Calculated properties

With r2SCAN meta-GGA, we obtain for AgNiTiS3 [P2_1/m] a site moments (Ni) of 0.63 μB and a site moments (Ti) of -0.07 μB.
Calculations on Rb3Ce3TiS8 [R-3m] with r2SCAN+rVV10 yield a site moments (Ce) of 0.93 μB and a site moments (Ti) of 0.17 μB.
Calculations on Ce3AmV4O16 [P-4m2] with r2SCAN+U yield a site moments (Am) of 5.57 μB.
With r2SCAN meta-GGA, we obtain for BaVSeS2 [Amm2] a site moments (V) of 1.23 μB and a site moments (Se) of -0.14 μB.